| crystal | space group | case | functional | result |
|---|---|---|---|---|
| TaReS₂Se₂ | P-6m2 | - | rev-vdW-DF2 | atomic volume 19.3 Å³/atom |
| arsenic triiodide | R-3 | ε_[1-100] = -1.6%, uniaxial | rev-vdW-DF2 | m_e* 0.45 m_0 |
| Mg3Pb5Se2Te6 | Cm | - | DFT-LDA | ΔH_f -0.51 eV/atom |
| La3Ru4Fe4B6 | Fmm2 | - | PET-OMat-S (machine-learned potential) | atomic volume 13.2 Å³/atom |
| Cs2PbGeBr6 | P4/mmm | on the lattice of Cs2PbGeI6 | HSE03 | theoretical E_g^dir 2.185 eV |
| Hf3CrN4 | Pm-3m | - | MACE-MPA-0 (machine-learned potential) | longitudinal acoustic velocity (polycrystalline average) 5.676 km s⁻¹; S-wave velocity of the polycrystalline material 2.988 km s⁻¹; Debye temperature derived from elastic moduli 445.3 K |
| La2BiAl3O9 | P-3m1 | - | r2SCAN meta-GGA | atomic volume 10.8 Å³/atom |
| SnGeC₁₂ | R3m | - | DFT (PBEsol) | atomic volume 7.7 Å³/atom |